Q: What does DFT (r2SCAN) give for an In atom (neighbours O at 2.04, 2.06, 2.20 and 2.25 Å; nearest metal In at 3.26 Å; 2.31 Å from the defect) with the most spin in its sphere at an O vacancy (charge +1; the missing O was bonded to 3 In; nearest metals In at 2.1 Å, In at 2.3 Å, In at 2.5 Å, Ga at 3.2 Å and Zn at 3.6 Å) in amorphous InGaZnO4 of low density (4.75 g/cm³) (remark: not checked against measurements; a learned potential made the glass; it may ionize in a larger cell; this method's Ga and In couplings were 30 to 70% too small in two measured radicals; the isotropic part lacks core polarization; this form is never the stable one in HSE06)?
A: The isotropic hyperfine interaction with the indium-115 nucleus is 1511 MHz, the principal hyperfine parameter A_ii of ¹¹⁵In (smallest in magnitude) is 1499 MHz, the second-strongest principal hyperfine coupling to the indium-115 nucleus is 1503 MHz and the ¹¹⁵In HFCC (largest-magnitude principal component) is 1530 MHz.